- V2O5 (space group Cc), Mo on V's site, site 4a at 0.2 0.27 0.71, in the growth that favours it most: r2SCAN with HSE06 band edges (remark: further charges may be stable) E<sub>form</sub> (E<sub>F</sub> at midgap) -0.88 eV
- L12 NbRh<sub>3</sub> (110) with a tetragonal Nb<sub>3</sub>B<sub>2</sub> (110) overlayer: r2SCAN+rVV10 (remark: the work of separation and contact potential missed their lab checks) V<sub>CPD</sub> -0.56 eV
- K<sub>2</sub>CuNiF<sub>6</sub> (space group P4/mbm): r2SCAN+U computed smallest direct gap 2.81 eV
- AuIn5Te8 (space group P-42m): r2SCAN+rVV10 V<sub>zz</sub> at the Au nucleus 0.89 ×10²¹ V/m², (V<sub>xx</sub> − V<sub>yy</sub>)/V<sub>zz</sub> at the Au site 0.00, Au quadrupolar coupling magnitude 11.8 MHz, maximum gold nuclear quadrupole resonance (NQR) frequency 5.92 MHz